Within r2SCAN+U, FrBa2Co2F9 (R3m) is found to have a conduction-band density-of-states effective mass of 24 mₑ, a conduction band effective density of states Nc at 300 K of 2.9e+21 cm^-3, a separation between the lowest conduction band and the next one of the same spin of 0.88 eV, an energy of the opposite-spin conduction band minimum above the CBM of 0.01 eV, an effective mass of holes of 47 mₑ and a mh* (DOS) of 31 mₑ.
Li₂Nb₄O₁₁ (C2/m, no. 12) was studied in r2SCAN+rVV10 shifted to the HSE06 gap, where its long-wavelength refractive index equals 2.02, its electronic dielectric constant equals 4.09, its real refractive index (589 nm) equals 2.07, its long-wavelength birefringence equals 0.114, its optical anisotropy Δn (589 nm) equals 0.124 and its Abbe's number equals 29.
Cs2LiScSb2 (Ibam) was studied in r2SCAN+rVV10, where its mean Cs Bader volume equals 41.8 Å³, its mean Li Bader volume equals 4.5 Å³, its mean Sc Bader volume equals 13.8 Å³ and its mean Sb Bader volume equals 58.3 Å³.
C11H12N4O (C2/c) was studied in r2SCAN+rVV10, where its cell volume per atom equals 8.8 Å^3/atom.
Rb₄DyHo₃Se₈ (R-3m, no. 166) was studied in r2SCAN+rVV10, where its ab-plane hole mass equals 0.49 mₑ and its hole effective mass along the c axis equals 3.5 mₑ.
Within r2SCAN, Y₃Ni₂PdAl₃ (P-62m, no. 189) is found to have an absorption cross section per particle volume (C_abs/V) for a small sphere immersed in water, 400 to 700 nm of 16 μm²/μm³ and an absorption cross section per particle volume (C_abs/V) for a small sphere immersed in water, 700 to 1350 nm of 7.4 μm²/μm³.
Within r2SCAN, magnesium metavanadate (Amm2, no. 38) is found to have a hole effective mass along a of 1.4 mₑ, a hole effective mass along the c axis of 12 mₑ and a m*h,b of 37 mₑ.
CaNi₃CuB (P6/mmm, no. 191) was studied in r2SCAN, where its single-crystal elastic constant C11 equals 225 GPa, its single-crystal elastic constant C12 equals 90.0 GPa, its single-crystal elastic constant C13 equals 85.2 GPa, its single-crystal elastic constant C33 equals 273 GPa and its single-crystal elastic constant C44 equals 61.3 GPa.
Within HSE06, Na₄PdP₂S₈ (P-1, no. 2) is found to have a calculated bandgap of 2.74 eV.
Within r2SCAN, CsZn4(BO3)(PO4)2 (P21/m) is found to have a bulk-to-shear modulus ratio of 2.96, a P-wave velocity VP of 4.32 km s⁻¹, a shear wave velocity of 2.09 km s⁻¹, a mean sound speed of 2.34 km s⁻¹, a θD of 285 K and a κ_min of 0.79 W/(m·K).
Within r2SCAN, Y₂CuN (Cmcm, no. 63) is found to have an abs(CQ) for N of 0.521 MHz and a highest-frequency N NQR line of 0.418 MHz.
Within r2SCAN, BiGaTeO6 (P312) is found to have an average electron effective mass of 0.55 mₑ.